Q: What does r2SCAN+rVV10 give for monoclinic RbCrP2Se5S2 in C2?
A: The electron effective mass is 6.10 mₑ.

Q: What does r2SCAN+rVV10 give for monoclinic NaTlOsCl6 in C2?
A: The electron effective mass is 11.00 mₑ.